In for Si in plane 1 (site 1, with 3 Ti and 3 Si as neighbours) at a contact of amorphous Ti0.50Si0.50 on Si, sample 11; DFT-r2SCAN; volume added by the dopant 7.42 Å³; energy left once the dopant is taken out 0.00091 eV; volume change left once the dopant is taken out, in size 0.13 Å³
O/Co(0001) after exposure to 100 L of O₂ at 250 K; r²SCAN (VASP); adsorption energy of the last O atoms -2.35 eV; mean O adsorption energy -2.59 eV
O_ads on Cu/Ru(0001) capped with one monolayer of Tc; the mean of r²SCAN and BEEF-vdW; O adsorption energy at 1/4 ML -3.71 eV; change in work function at 1/4 ML -0.06 eV; energy of swapping the top two layers under oxygen 0.083 eV/atom
AlH insertion step at the H₃Si–NH₂ bond; ωB97M-V (PySCF, def2-TZVPD); binding energy of the complex 41.56 kJ/mol
AlH insertion step at the H₃Ge–OH bond; CCSD(T) at the basis limit; binding energy of the complex 57.09 kJ/mol; insertion barrier -27.01 kJ/mol; reaction energy -261.15 kJ/mol
Sb in a void of the film (site 2, with 3 Ti and 6 Si as neighbours) at a contact of amorphous Ti0.50Si0.50 on Si, sample 1; r²SCAN (our DFT code, unrelaxed); segregation energy from the bulk 5.35 eV; shift of the electron barrier 0.051 eV
oxygen on a monolayer of Au on Pd on Au(111); the mean of r²SCAN and BEEF-vdW; O adsorption energy at 1/4 ML -0.05 eV; upright O vibration at 1/4 ML 366 cm⁻¹; energy of swapping the top two layers under oxygen -0.32 eV/atom
O on Pt(111) under -1% strain; BEEF-vdW (Quantum ESPRESSO, free layers: 2, k points: 12, layers: 4); O adsorption energy at 1/4 ML -0.89 eV